antipolar orthorhombic (Pbca) ZrO2 with Sc on 9.38% of the cation sites and V on 9.38% of the cation sites, stress-free, one quasi-random Zr26Sc3V3O64 cell
functional: r2SCAN+rVV10
average AIM (Bader) charge of Sc: 2.13 e
average AIM (Bader) charge of Zr: 2.68 e
average AIM (Bader) charge of V: 2.34 e
average AIM (Bader) charge of O: -1.30 e